Simulation summary

formula; space group; case; theory; remark; highest zone-center phonon [cm-1]
tetragonal Ta2Ge; I4/mmm; -; HSE06; without LO-TO splitting; 199
tetragonal Mg4Zn3O7; I4/mmm; biaxial ε∥ = -3%, (001) plane; PBEsol; without LO-TO splitting; 611
orthorhombic Ti2WAl5; Pmmm; -; HSE12s; without LO-TO splitting; 372
rhombohedral Ga2Al5As2Sb5; R3m; uniaxially strained by +1.2% along [0001]; HSE06; without LO-TO splitting; 360
rhombohedral ordered Cd0.8Hg0.2Se; R3m; at p = 4 GPa; r²SCAN; without LO-TO splitting; 213
SiGe4C; P3m1; at 3 GPa; LDA; without LO-TO splitting; 667
tetragonal PtNiCuAl3; P4mm; -; PBEsol; without LO-TO splitting; 367
tetragonal MoIr; P4/mmm; keeping the VIr lattice; HSEsol; without LO-TO splitting; 233